Computed values

An In atom (with a share of the trapped electrons; neighbours O at 2.16, 2.18, 2.43 and 2.59 Å; nearest metal Ga at 2.75 Å; 1.73 Å from the defect) at an O vacancy holding one H (charge -1; as H on metal; the missing O was bonded to 1 In, 1 Ga and 1 Zn; nearest metals Ga at 1.4 Å, In at 1.7 Å, Zn at 2.2 Å, Zn at 3.3 Å and In at 3.5 Å) in amorphous InGaZnO4 was studied in LAK ΔSCF on r2SCAN geometries (remark: not checked against measurements; a learned potential made the glass; metals trap two of the electrons, and in HSE06 such forms are almost never as stable as charge +1; without the cell's charged background, about 0.2 eV higher per unit of positive charge), where its In 3d core-level binding energy shift relative to the In average in the defect-free film equals -0.07 eV.